Within r²SCAN, InNbTe2 in P63/mmc is found to have an atomic volume of 27.3 Å³/atom.
Within r²SCAN, RbAsTe2 in R-3m is found to have a ΔHf of -0.45 eV per atom.
half-Heusler MgNiBi in F-43m was studied in r²SCAN, where its net magnetic moment μ equals 0.00 μB per atom.
Within r2SCAN, from the optical spectrum, AcCu2Al2 in I4/mmm is found to have a plasma frequency ωp of the free electrons of 5.26 eV.
IrPd6Pt9P2 in C2/m was studied in r2SCAN, from the optical spectrum, where its plasma frequency ωp of the free electrons equals 2.75 eV.
Within r²SCAN, Na11Hg2Cd2 in Cmm2 is found to have a ΔHf of -0.10 eV per atom.
Within r²SCAN, BaTiB2O6 in Cm is found to have a net magnetic moment μ of 0.00 μB per atom.
Within anisotropic Eliashberg theory in PBEsol, FeB-type thorium monosilicide is found to have a critical temperature within the anisotropic Migdal–Eliashberg formalism of 0.4 K.